crystal & symmetry & functional & remark & net spin moment [μ_B/atom] \\
\hline
monoclinic Na$_2$LiSrCa$_2$Mg$_3$Sb$_2$PTe$_3$ & Cm, no. 8 & r2SCANh & - & 0.00 \\
monoclinic ordered K$_2$AgIn$_{0.5}$Al$_{0.5}$As$_2$ & C2/m, no. 12 & DFT-r2SCAN & - & 0.00 \\
Y3Sc4Se8 & R-3m & DFT-r2SCAN & - & 0.00 \\
tetragonal ZnGa$_2$GeN$_4$ & P$\bar{4}$2m, no. 111 & DFT-r2SCAN & - & 0.00 \\
cubic Tl$_3$NbS$_4$ & I$\bar{4}$3m, no. 217 & r2SCAN+rVV10 & - & 0.00 \\
ZnPtO2 & P42/mmc & DFT-r2SCAN & - & 0.00 \\
ZnBe2S3 & Fdd2 & r2SCAN+rVV10 & - & 0.00 \\
cubic cesium trichlorogermanate (CsGeCl$_3$) & I$\bar{4}$3m, no. 217 & r2SCAN+rVV10 & - & 0.00 \\
Y3Au3Bi4 & R3m & r2SCAN+rVV10 & - & 0.00 \\
monoclinic ordered ZnI$_{1.5}$Br$_{1.5}$ & C2, no. 5 & r2SCANh & - & 0.00 \\
trigonal Rb$_2$HfTe$_2$F & P$\bar{3}$m1, no. 164 & r2SCAN+rVV10 & the magnetic order is undecided & 0.03 \\
PaUTi & P63/mmc & DFT-r2SCAN & - & 0.00 \\